Computed values

formula & symmetry & system & theory & remark & result \\
\hline
CuAu-ordered Ga$_{0.5}$Al$_{0.5}$As & - & Ru substituting for Al ($\mathrm{Ru_{Al}}$), ordered alloy & DD-RSH-CAM & - & ZPL of the conduction-band-to-defect transition (initial charge state +1) 1.22 eV; relaxation energy for electron capture in charge state +1 0.09 eV; vertical emission energy for radiative electron capture by the +1 state 1.13 eV; emission bandwidth at room temperature for electron capture by a center of charge +1 0.16 eV \\
[Cr(NH$_{3}$)$_{2}$(H$_{2}$O)$_{4}$]³⁺(aq) & - & octahedral, spin multiplicity 4 & B3LYP-D4/C-PCM with no outer waters & - & highest normal-mode frequency (harmonic) 3788 cm-1 \\
Sn-doped Pbcn Hf$_{0.5}$Zr$_{0.5}$O$_{2}$ (12.5 cat.% Sn) & - & 0 GPa, Hf$_{14}$Zr$_{14}$Sn$_{4}$O$_{64}$ quasirandom supercell, single configuration & r²SCAN+rVV10 & not checked against measurements & E − E_Pca2_1 38.9 meV per formula unit \\
InGaZnO$_{4}$ (indium gallium zinc oxide) & P2/m & missing In atom ($\mathrm{v_{In}}$), Ga and Zn ordered in rows, charge 0, spin 1/2, on the In site with 6 O at a mean 2.19 Å, about C1 symmetry, nucleus: In with 6 O at 2.08 to 2.39 Å, 3.13 Å from the atom with the most spin & r²SCAN on HSE06 geometries & the state is in doubt; the isotropic part lacks core polarization & A$_{iso}$(¹¹⁵In) -28.0 MHz; axial component of the ¹¹⁵In hyperfine tensor, (A∥ − a$_{iso}$)/2 -0.56 MHz \\
AlSc & Pm-3m & O in an interstitial position ($\mathrm{O_{i}}$), p(H$_{2}$O) = p(H$_{2}$) = 1 bar, assuming no compound formation & DFT-r2SCAN & not checked against measurements; beyond the dilute limit, so only a formal value & base-10 logarithm of the solid solubility of oxygen at 100 °C in atoms per matrix atom 33.7; base-10 logarithm of the solid solubility of oxygen at 400 °C in atoms per matrix atom 17.9; base-10 logarithm of the solid solubility of oxygen at 800 °C in atoms per matrix atom 10.7 \\
Al(CH3)2Cl on mono-H-terminated Si(100)-2×1 (one H per dimer atom) & - & intact molecule, surface coverage 0.85 nm^-2 & r²SCAN+rVV10 & - & E$_{def}$(surface) 0.06 eV; deformation energy of the adsorbate 0.09 eV; interaction energy between the distorted adsorbate and distorted surface -0.73 eV; change in nonlocal dispersion energy on adsorption -0.30 eV \\
HfF4(100) & - & reaction Hf(NMe2)3* + F* + Ga(NMe2)3(g) → Hf(NMe2)4* + GaF(NMe2)2(g) at a top Hf atom (originally bonded to 6 F), 1.52 nm² cell & ωB97M-V//r²SCAN+rVV10 & not checked against measurements; a state may be metastable & reaction energy of the ligand's uptake 0.16 eV \\
hydrogen interstitial near the heterointerface of an amorphous Al$_{2}$O$_{3}$ film on amorphous InGaZn$_{4}$O$_{7}$ & - & distance to interface 1 = 1.2 Å, in a-InGaZn$_{4}$O$_{7}$, CN(O) = 1 at q = +1, CN(In) = 1 at q = -1 & HISS & one site in one model; a metastable level in HSE06; the same calculation in HSE06 missed its lab check & thermodynamic charge-state transition energy (0/-1) measured from the valence band top of amorphous InGaZn$_{4}$O$_{7}$ 2.24 eV \\
freestanding monolayer 2H-MoS$_{2}$ with CH$_{2}$ at the S site & - & - & r²SCAN+rVV10 & not checked against measurements & formation energy when neutral (from graphite, H2 gas and α-S) 2.17 eV \\
Ru(0001) with no preadsorbed species & - & band of the rock of NH2 bonded to two Ru (one mode per cell) at the reacting site after the step NH3 → NH2* + H* (NH3 dissociates at a bond to H), in-plane cell area of 1.0 nm² & r²SCAN+rVV10 & not checked against measurements; the product may have lower forms & surface-normal component of the infrared intensity per cell 0.0 km/mol \\
Fe & Im-3m & cleavage on the (100) plane, cut between atomic planes 1.39 Å apart & RPBE on rescaled PBEsol geometries & not checked against measurements & ideal work of separation to form two surfaces relaxed with (1×1) periodicity 4.39 J/m^2; unrelaxed work of separation (both surfaces combined) 4.42 J/m^2; rigid-block cohesive strength estimated at the separation of maximum traction in PBEsol 30.3 GPa \\
diamond-cubic Ge & Fd-3m & interstitial Fe, in the growth that favours it most, with chemical potentials relative to the elements of -0.11 eV for Fe & r²SCAN with HSE06 band edges & an unsure finite-size correction; a lower state may be missing; the defect may not keep this charge in a larger cell; not checked against measurements & ΔE$_{f}$(q = +3) with the Fermi energy at the VBM 3.25 eV; ΔE$_{f}$(q = +2) with the Fermi energy at the VBM 2.60 eV \\
bridged organosilica glass (SiCOH) with 25% CH$_{2}$ and 75% O bridges (simulated as Si$_{32}$C$_{16}$O$_{48}$H$_{32}$) & - & one triplet O2 molecule, static geometry at the minimum-energy site of one simulation cell, centre 2.33 Å from the closest atom of the guest-free glass, closest contact O···H = 2.52 Å & r²SCAN+rVV10 & the glass is a bond-switching model; the search can miss sites where the gas takes an electron or reacts & highest harmonic frequency of the guest (host atoms fixed) 1640 cm-1; 2nd highest harmonic frequency from the guest-only partial Hessian 120 cm-1; ω$_{harm}$ of the guest (3rd highest mode, fixed host) 90 cm-1; guest harm. vib. freq. (4th highest, glass fixed) 90 cm-1; guest harm. vib. freq. (5th highest, glass fixed) 60 cm-1; guest harm. vib. freq. (6th highest, glass fixed) 40 cm-1 \\
bare Co(0001) & - & surface Co atom (bonded to 9 Co, and to Si of the adsorbate; 0.1 Å above the adsorbate-free surface's top heavy atom; one of 2 alike) beside reacted SiHMe3 (split into C3H9Si (on Co) and H (on Co)), coverage 1.19 per nm² & PBEsol ΔSCF on r²SCAN+rVV10 geometries & its lab check passed, but had no case like this; its calibration, in a metal, may not carry over; other products may be lower; about the mean of a spin-split line & Co 2p3/2 BE (vs. E$_{F}$, one-point calibration to experiment) 778.16 eV \\
gas-phase reaction InH2(NHtBu) → InH2(NH2) + Me2C=CH2 & - & - & CCSD(T)//PBE0-D3(BJ) & not checked against measurements & one-step activation enthalpy at 298 K 284.2 kJ/mol \\
bare Pt(111) & - & one impact of a neutral 14.3 eV Xe atom, incident at 45° from the normal, on a line that passes 0.44 Å from Pt at the top and 1.89 Å from Pt at the top, slab at 0 K, depths below the host's highest atom, negative above it & r²SCAN molecular dynamics & one trajectory, not a mean & kinetic energy of the target slab 276.3 fs into the simulation 1.87 eV \\
a-Si$_{3}$N$_{4}$ with 4.3 NH$_{2}$/nm² and 4.3 NH/nm² & - & reaction N-H* + Ru(PhEt)(Et-chd) → N-Ru(Et-chd)(PhEt·H)* (Ru(PhEt)(Et-chd) = (1-ethyl-1,4-cyclohexadiene)(ethylbenzene)ruthenium) at a full inhibitor layer of butanal (bound by butanal → C4H8O*; 0.9 per nm²), 1.16 nm² supercell, gas pressure 10 Pa & transition-state theory on r²SCAN+rVV10 & not checked against measurements; an unconfirmed saddle; its edge-sharing tetrahedra may be unusually reactive; one patch of a glass that a learned potential made; the product can fall back, so it assumes a further step that takes 1 s; the slab has a lower form; with estimated vibrations & log10 of the site-normalized net reaction rate in s⁻¹ at 150 °C, with competing channels neglected -18.5; log10 of the site-normalized net reaction rate in s⁻¹ at 250 °C, with competing channels neglected -18.0; log10 of the site-normalized net reaction rate in s⁻¹ at 350 °C, with competing channels neglected -17.6 \\
gas-phase silylation reaction MoO$_{2}$F$_{2}$ + SiH$_{4}$ → MoO$_{2}$(SiH$_{3}$)F + HF & - & - & PW6B95-D3(BJ)//ωB97X-D3(BJ) & not checked against measurements; a species has a lower, rearranged form & molar reaction enthalpy Δ$_{r}$H at T = 298 K 107.5 kJ/mol \\
In$_{2}$O$_{3}$:Lu (Ia-3, [Lu] = 9.5×10²⁰ cm⁻³, 3.12% of In sites) & - & neutral dopant in a periodic supercell, site coordinated by 6 O, undoped r2SCAN lattice parameters, site symmetry 2, without SOC & HSE06 on r²SCAN geometries & not checked against measurements; another form is close in energy, and other methods may prefer it & ratio of doped to pristine conduction band velocity where E$_{F}$ would lie with one electron per dopant, corrected for the array's zone folding 0.98; conduction-band unfolding weight at the nominal Fermi energy for one electron per impurity 98 %; Lu character of the CB (at E$_{F}$ for 1 e⁻ per dopant) 0.6 %; percentage contribution of the replaced atom to the undoped conduction band, at the level it would fill to if each dopant gave one electron 1.6 % \\
gaseous Al(NCO)2⁻ & - & singlet, anion of: bis(isocyanato)aluminium & ωB97X-D3(BJ) & - & Hirshfeld partial charge on aluminum 0.04 e; Hirshfeld charge on each isocyanato ligand -0.52 e \\
monoclinic hafnium(IV) oxide & P2$_{1}$/c & N in an interstitial position ($\mathrm{N_{i}}$), charge +2, spin 1/2, about C1 symmetry, nucleus: Hf with 7 O at 2.03 to 2.43 Å, 3.28 Å from the atom with the most spin & r²SCAN on HSE06 geometries & - & site spin magnetisation (Voronoi-cell integration) 0.008 electrons \\
Nb & Im-3m & Zn migration by the vacancy mechanism, path: the lowest for long-range travel, on Nb's site, paired with a vacancy of Nb & DFT-r2SCAN & an unconfirmed saddle & migration barrier 0.74 eV \\
4-layer-thick MoSe$_{2}$ sheet with an AbA-BcB-CaC-AbA stacking arrangement & - & site letters run upward through the stack, cations lowercase and anions uppercase & rev-vdW-DF2 & not checked against measurements & V_2 − V_1 (mean electrostatic potential at each layer's atoms, layers numbered from the bottom) -43.5 mV; V_3 − V_2 (mean electrostatic potential at each layer's atoms, layers numbered from the bottom) -55.0 mV; V_4 − V_3 (mean electrostatic potential at each layer's atoms, layers numbered from the bottom) -63.6 mV \\
aqueous oxidation of the Si-H bond of Si(SiH3)3-H (a cluster model of silicon) by H2O2 with HCl & - & extra explicit H2O: 3, etchant: 1 M and preassociated, oxidation: single-step & LC-ωPBE-D3(BJ)/SMD//B3LYP-D4 & this method missed its lab check & relative Gibbs energy of the pre-reactive complex (25 °C, separated reactants as zero) 28.4 kJ/mol; Gibbs energy of the transition state relative to the separated reactants (Si-O forms, H-O forms, Si-H breaks, O-O breaks and H transfer, 25 °C) 159.7 kJ/mol; G$_{rel}$ of the product complex (25 °C, reference: infinitely separated reactants) -393.7 kJ/mol \\